Crystal; Symmetry; Theory; Result
Y4Ru3Cl2; I4/mmm; r2SCAN+rVV10; "largest local moment 0.34 μB; saturation magnetization 0.00 T; magnitude of the spin polarisation P at the Fermi energy 0.0 %; FM stabilisation energy against the most favourable competing order -5 meV per magnetic atom"
manganese tribromide; R3; r2SCAN+U+rVV10; "largest local moment 4.45 μB; saturation magnetization 0.42 T; FM stabilisation energy against the most favourable competing order 17 meV per magnetic atom"
MgCo4Ge3; R3; DFT-r2SCAN; "largest local moment 0.74 μB; saturation magnetization 0.28 T; magnitude of the spin polarisation P at the Fermi energy 54 %; FM stabilisation energy against the most favourable competing order 60.4 meV per magnetic atom"
ordered MnSe0.75S0.25; Pmm2; r2SCAN+rVV10; "largest local moment 4.28 μB; saturation magnetization 0.00 T; FM stabilisation energy against the most favourable competing order -201 meV per magnetic atom"